crystal; case; functional; remark; Ni-C bond length in the transition state (breaking bond) [Å]; magnitude of the imaginary frequency at the transition state in the rigid-slab approximation [cm^-1]; Bader charge on the adsorbate in the transition state (net) [e]; zero-point energy contribution to the forward activation barrier [eV]
reaction NiCp(NO)* → Ni(NO)* + (Cp)* on Ni/Si-terminated NiSi(111) precovered with 5.2 CH3 per nm²; 1.16 nm² cell; rev-vdW-DF2; "the layer rearranges into a higher form than its reference, and a lower one may exist; a lower path may have been missed"; 2.45; 66; -0.67; -0.06